{"formula": "amorphous Si56Al23B21 oxynitride with 40% N", "xc": "r2SCAN+rVV10", "remark": "a learned potential made the glass", "density ρ [g/cc]": 2.736, "Young's modulus of elasticity [GPa]": 149, "mean number of nearest neighbours around a cation": 3.86, "average bond length [Å]": 1.681, "E_form [eV per atom]": -2.11}
{"formula": "Ti-Si-Nb-O glass (cation ratio Ti:Si:Nb = 85:10:5)", "xc": "r2SCAN+rVV10", "remark": "a learned potential made the glass", "density ρ [g/cc]": 3.824, "Young's modulus of elasticity [GPa]": 119, "mean number of nearest neighbours around a cation": 5.54, "average bond length [Å]": 1.921, "E_form [eV per atom]": -3.22}
{"formula": "tantalum germanium zinc aluminum oxide glass (Ta0.58Ge0.25Zn0.09Al0.08O2.16)", "xc": "r2SCAN+rVV10", "remark": "a learned potential made the glass", "density ρ [g/cc]": 6.416, "Young's modulus of elasticity [GPa]": 84.9, "mean number of nearest neighbours around a cation": 5.06, "average bond length [Å]": 1.904, "E_form [eV per atom]": -2.63}
{"formula": "zinc silicon tungsten oxide glass (Zn0.55Si0.3W0.15O1.6)", "xc": "r2SCAN+rVV10", "remark": "a learned potential made the glass", "density ρ [g/cc]": 4.891, "Young's modulus of elasticity [GPa]": 75.0, "mean number of nearest neighbours around a cation": 4.34, "average bond length [Å]": 1.860, "E_form [eV per atom]": -2.23}
{"formula": "silicon phosphorus calcium oxide glass (Si0.69P0.17Ca0.14O1.945)", "xc": "r2SCAN+rVV10", "remark": "a learned potential made the glass", "density ρ [g/cc]": 2.450, "Young's modulus of elasticity [GPa]": 64.8, "mean number of nearest neighbours around a cation": 4.28, "average bond length [Å]": 1.756, "E_form [eV per atom]": -2.91}
{"formula": "titanium bismuth oxide glass (Ti0.58Bi0.42O1.79)", "xc": "r2SCAN+rVV10", "remark": "a learned potential made the glass", "density ρ [g/cc]": 6.271, "Young's modulus of elasticity [GPa]": 80.3, "mean number of nearest neighbours around a cation": 5.60, "average bond length [Å]": 2.103, "E_form [eV per atom]": -2.58}
{"formula": "Te-S-Ge glass (34 at.% S and 16 at.% Ge, balance Te)", "xc": "r2SCAN+rVV10", "remark": "a learned potential made the glass", "density ρ [g/cc]": 4.443, "Young's modulus of elasticity [GPa]": 18.4, "mean coordination number (MCN)": 2.37, "average bond length [Å]": 2.487, "E_form [eV per atom]": -0.0621}
{"formula": "silicon sodium aluminum oxide glass (Si0.54Na0.3Al0.16O1.47)", "xc": "r2SCAN+rVV10", "remark": "a learned potential made the glass", "density ρ [g/cc]": 2.404, "Young's modulus of elasticity [GPa]": 58.8, "mean number of nearest neighbours around a cation": 4.39, "average bond length [Å]": 1.944, "E_form [eV per atom]": -2.89}
{"formula": "Fe-P-Y glass (22 at.% P and 10 at.% Y, balance Fe)", "xc": "DFT-r2SCAN", "remark": "a learned potential made the glass", "density ρ [g/cc]": 6.430, "mean coordination number (MCN)": 11.6, "average bond length [Å]": 2.657, "E_form [eV per atom]": -0.285}
{"formula": "titanium lead bismuth oxide glass (Ti0.75Pb0.15Bi0.1O1.8)", "xc": "r2SCAN+rVV10", "remark": "a learned potential made the glass", "density ρ [g/cc]": 5.381, "Young's modulus of elasticity [GPa]": 87.8, "mean number of nearest neighbours around a cation": 5.77, "average bond length [Å]": 2.094, "E_form [eV per atom]": -2.92}
{"formula": "titanium hafnium lanthanum oxide glass (Ti0.5Hf0.3La0.2O1.9)", "xc": "r2SCAN+rVV10", "remark": "a learned potential made the glass", "density ρ [g/cc]": 6.166, "Young's modulus of elasticity [GPa]": 120, "mean number of nearest neighbours around a cation": 6.30, "average bond length [Å]": 2.130, "E_form [eV per atom]": -3.56}
{"formula": "aluminum silicon yttrium oxide glass (Al0.7Si0.22Y0.08O1.61)", "xc": "a learned potential", "density ρ [g/cc]": 3.014, "number density [atoms/nm³]": 81.76, "mean cation co-ordination number": 4.532}
{"formula": "S-Ge-Te glass (33 at.% Ge and 29 at.% Te, balance S)", "xc": "r2SCAN+rVV10", "remark": "a learned potential made the glass", "density ρ [g/cc]": 4.079, "Young's modulus of elasticity [GPa]": 20.7, "mean coordination number (MCN)": 2.67, "average bond length [Å]": 2.416, "E_form [eV per atom]": -0.136}
{"formula": "Te-As-Sb-Ge glass (26 at.% As, 24 at.% Sb and 20 at.% Ge, balance Te)", "xc": "r2SCAN+rVV10", "remark": "a learned potential made the glass", "density ρ [g/cc]": 5.548, "Young's modulus of elasticity [GPa]": 28.5, "mean coordination number (MCN)": 2.95, "average bond length [Å]": 2.672, "E_form [eV per atom]": 0.0742}
{"formula": "Fe-B-Co-Cr glass (30 at.% B, 17 at.% Co and 10 at.% Cr, balance Fe)", "xc": "DFT-r2SCAN", "remark": "a learned potential made the glass", "density ρ [g/cc]": 7.201, "mean coordination number (MCN)": 12.0, "average bond length [Å]": 2.409, "E_form [eV per atom]": 0.0190}
{"formula": "zinc silicon tungsten oxide glass (Zn0.57Si0.23W0.2O1.63)", "xc": "r2SCAN+rVV10", "remark": "a learned potential made the glass", "density ρ [g/cc]": 4.961, "Young's modulus of elasticity [GPa]": 57.7, "mean number of nearest neighbours around a cation": 4.33, "average bond length [Å]": 1.868, "E_form [eV per atom]": -2.14}
{"formula": "silicon potassium phosphorus oxide glass (Si0.54K0.3P0.16O1.63)", "xc": "r2SCAN+rVV10", "remark": "a learned potential made the glass", "density ρ [g/cc]": 2.317, "Young's modulus of elasticity [GPa]": 35.2, "mean number of nearest neighbours around a cation": 4.74, "average bond length [Å]": 2.109, "E_form [eV per atom]": -2.73}
{"formula": "amorphous Nb50Zr45Hf5 oxide", "xc": "r2SCAN+rVV10", "remark": "a learned potential made the glass", "density ρ [g/cc]": 5.263, "Young's modulus of elasticity [GPa]": 110, "mean number of nearest neighbours around a cation": 6.26, "average bond length [Å]": 2.066, "E_form [eV per atom]": -3.23}
{"formula": "niobium titanium silicon oxide glass (Nb0.47Ti0.47Si0.06O2.235)", "xc": "r2SCAN+rVV10", "remark": "a learned potential made the glass", "density ρ [g/cc]": 4.094, "Young's modulus of elasticity [GPa]": 83.9, "mean number of nearest neighbours around a cation": 5.40, "average bond length [Å]": 1.922, "E_form [eV per atom]": -3.04}
{"formula": "Co-B glass (34 at.% B, balance Co)", "xc": "DFT-r2SCAN", "remark": "a learned potential made the glass", "density ρ [g/cc]": 7.962, "mean coordination number (MCN)": 11.8, "average bond length [Å]": 2.315, "E_form [eV per atom]": -0.0243}
{"formula": "45.5Ta₂O₅–36.4La₂O₃–18.2HfO₂ glass (mol%)", "xc": "r2SCAN+rVV10", "remark": "a learned potential made the glass", "density ρ [g/cc]": 7.361, "Young's modulus of elasticity [GPa]": 89.2, "mean number of nearest neighbours around a cation": 6.37, "average bond length [Å]": 2.226, "E_form [eV per atom]": -3.42}
{"formula": "silicon boron aluminum oxide glass (Si0.75B0.15Al0.1O1.875)", "xc": "r2SCAN+rVV10", "remark": "a learned potential made the glass", "density ρ [g/cc]": 2.194, "Young's modulus of elasticity [GPa]": 58.8, "mean number of nearest neighbours around a cation": 3.86, "average bond length [Å]": 1.604, "E_form [eV per atom]": -2.90}
{"formula": "amorphous Ge25Sb15Se60", "xc": "r2SCAN+rVV10", "remark": "a learned potential made the glass", "density ρ [g/cc]": 4.662, "Young's modulus of elasticity [GPa]": 19.2, "mean coordination number (MCN)": 2.68, "average bond length [Å]": 2.483, "E_form [eV per atom]": -0.183}
{"formula": "Te-Se-Sb glass (39 at.% Se and 5 at.% Sb, balance Te)", "xc": "r2SCAN+rVV10", "remark": "a learned potential made the glass", "density ρ [g/cc]": 5.367, "Young's modulus of elasticity [GPa]": 18.3, "mean coordination number (MCN)": 2.25, "average bond length [Å]": 2.683, "E_form [eV per atom]": 0.0808}